Within HSE06, the nitrogen vacancy with an added hydrogen atom near the interface of Si₃N₄ deposited on the polar faces of GaN (6.0 Å into the GaN from interface 2, the N face, (000-1), of GaN against Si3N4) (remark: one site in one model; a metastable level; the passivant doesn't stay bonded at the defect; this method missed its lab check) is found to have a transition level above valence band of GaN (+2/+1) of 2.44 eV.
the V_O + 2H defect close to the interface of SiO₂ on the polar faces of GaN (1.4 Å into the amorphous SiO2 from interface 2, the N face, (000-1), of GaN against SiO2) was studied in TASK (remark: one site in one model; includes a wider rearrangement of the stack; the same calculation in HSE06 missed its lab check), where its transition level above valence band of GaN (+2/0) equals 1.87 eV.
Ga_Al near the Al₂O₃/GaN(0001) interface (4.8 Å into the amorphous Al2O3 from interface 1, the Ga face, (0001), of GaN against Al2O3, at a site bonded to 4 O) was studied in r²SCAN (remark: one site in one model; one charge is only metastable; the same calculation in HSE06 missed its lab check), where its transition level above valence band of GaN (-1/-2) equals 2.51 eV.
Within HSE06, O vacancy close to the GaN(0001)/Al₂SiO₅ interface (2.5 Å into the amorphous Al2SiO5 from interface 2, the N face, (000-1), of GaN against Al2SiO5, at a site bonded to 1 Al + 1 Si) (remark: one site in one model; a nearby site is lower; a lower state of another sort isn't counted; not converged with the cell's size; a lower structure may be missing; this method missed its lab check) is found to have a transition level above valence band of GaN (+2/0) of 2.22 eV, a transition level below conduction band of GaN (+2/0) of 0.99 eV, a transition level above valence band of amorphous Al2SiO5 (+2/0) of 3.13 eV and a transition level below conduction band of amorphous Al2SiO5 (+2/0) of 2.58 eV.
Within HISS, N vacancy close to the GaN(0001)/HfO₂ interface (3.5 Å into the GaN from interface 2, the N face, (000-1), of GaN against HfO2, at a site bonded to 4 Ga) (remark: one site in one model; the same calculation in HSE06 missed its lab check) is found to have a transition level above valence band of GaN (+3/+1) of 1.22 eV and a transition level above valence band of GaN (+1/-1) of 3.71 eV.
Ga vacancy (V_Ga) near the heterojunction of pseudomorphic Al₀.₂₅Ga₀.₇₅N with GaN(0001) (6.2 Å into the GaN from interface 1, the Ga face, (0001), of GaN against Al0.25Ga0.75N, at a site bonded to 4 N) was studied in HISS (remark: one site in one model; a metastable level in HSE06; the defect moves or rebonds away from this site; a broken-symmetry spin state; the same calculation in HSE06 missed its lab check), where its transition level above valence band of GaN (+2/+1) equals 0.33 eV.